Simulation summary

With PET-MAD-S 1.6 (machine-learned potential), we obtain for cubic boron nitride a mean lattice thermal conductivity at 300 K of 859.7 W/(m K) and a mean lattice thermal conductivity at 300 K with a single isotope of each element of 1675 W/(m K). Experimentally, it has a thermal conductivity of 6 W/(cm K) (cubic, polycrystal). With PET-MAD-S 1.6 (machine-learned potential), we obtain for spinel magnesium orthogermanate (+1.5% biaxial strain parallel to (001)) a mean lattice thermal conductivity at 300 K of 26.36 W/(m K), a lattice thermal conductivity across the c axis at 300 K of 26.05 W/(m K), a lattice thermal conductivity along the c axis at 300 K of 26.99 W/(m K) and a mean lattice thermal conductivity at 300 K with a single isotope of each element of 27.35 W/(m K). With PET-MAD-S 1.6 (machine-learned potential), we obtain for FeSi-type OsSi in P213 a mean lattice thermal conductivity at 300 K of 17.60 W/(m K) and a mean lattice thermal conductivity at 300 K with a single isotope of each element of 17.84 W/(m K). Calculations on rock salt barium sulfide in Fm-3m with DFT-PBEsol yield a mean lattice thermal conductivity at 300 K of 7.348 W/(m K) and a mean lattice thermal conductivity at 300 K with a single isotope of each element of 7.386 W/(m K).